Simulation summary

Calculations on the band of the Si-H stretch of SiH bonded to three Si (one mode per cell) at the reacting site after the step H2Se(g) → SeH* + H* (at the two atoms of one dimer (bare Si and bare Si)) on otherwise Cl-terminated Si(001)-2×1 (2.4 nm² cell) with DFT (PBEsol) (remark: not checked against measurements; the product may have lower forms; rough, from few k-points) yield an IR band intensity per simulation cell (sum over both field directions parallel to the surface) of 8.4 km/mol.